| formula | case | functional | remark | initial-state chemical shift of the Ga 1s binding energy from its mean in the defect-free film [eV] | ΔEB(Ga 1s, initial state) with respect to the same site in the defect-free cell [eV] |
|---|---|---|---|---|---|
| low-density amorphous InGaZnO4 (5.24 g/cm³) | Ga atom (neighbours O at 1.83, 1.88 and 1.91 Å; H at 1.58 Å; nearest metal Zn at 2.70 Å; 1.55 Å from the defect) at an O vacancy holding one H (charge +1; as H on metal; the missing O was bonded to 1 In, 1 Ga and 1 Zn; nearest metals Ga at 1.5 Å, Zn at 2.4 Å, In at 3.3 Å, Zn at 3.4 Å and Zn at 3.4 Å) | r2SCAN meta-GGA | not checked against measurements; a learned potential made the glass; without the cell's charged background, about 0.2 eV higher per unit of positive charge; with the core hole its sign may differ | 0.27 | 0.44 |